| Formula | Space group | Case | Method | Remark | Result |
|---|---|---|---|---|---|
| Ga diffusion along the (10-12)[1-210] symmetric tilt grain boundary in hcp Ru | - | - | DFT (r2SCAN) | this method missed its lab check | energy change on segregation from the lowest-energy site in bulk Ru (negative if energetically favourable) -0.64 eV |
| Al7BN8 | Cm | Ta_i, ordered compound, μi set to the pure elements | hybrid DFT (HSE06) | a lower state may be missing; an unsure finite-size correction; a hybrid suits this metal reservoir poorly; not checked against measurements | formation energy E_f of the defect with charge +5 for a Fermi level at the top of the valence band -5.40 eV |
| the aqueous cleavage of the Si-O bond of Si(OH)2F-OSiH3 (a cluster model of SiO2) by water | - | 6 further explicit waters, in pure water, associative path | ωB97M-V/SMD//B3LYP-D4 | this method missed its lab check; the change with temperature is unreliable | overall free-energy barrier ΔG‡ (80 °C, largest climb from the reactants or any earlier minimum) 59.0 kJ mol⁻¹; log10 of the per-bond transition state theory rate in s⁻¹ at 80 °C in pure H2O 4.1; overall free-energy barrier ΔG‡ (160 °C, largest climb from the reactants or any earlier minimum) 76.3 kJ mol⁻¹; log10 of the per-bond transition state theory rate in s⁻¹ at 160 °C in pure H2O 3.8 |
| 3C-silicon carbide | F-43m | P_Si–V_Si center, ground-state configuration in each charge state | DFT (r2SCAN) | the spin is unsure; not checked against measurements | (0/-) acceptor level above the valence band 1.54 eV; pressure coefficient of the (0/-1) transition level relative to the valence band maximum 1 meV/GPa; rate of change with pressure of EC − ET for the (0/-1) level -3 meV/GPa |